[SCAN] tetragonal Ag2AlGaSe4 (I-4), -1.6% biaxial strain in the (001) plane: theoretical smallest direct gap = 1.184 eV